Q: What does PET-OMAD-S (machine-learned potential) give for ZrIrSi3 (space group I4mm)?
A: The formation energy is -0.62 eV per atom.

Task: estimate the PBEsol result for Cu3Au-type Ir₃Hf.
Answer: formation energy -0.77 eV per atom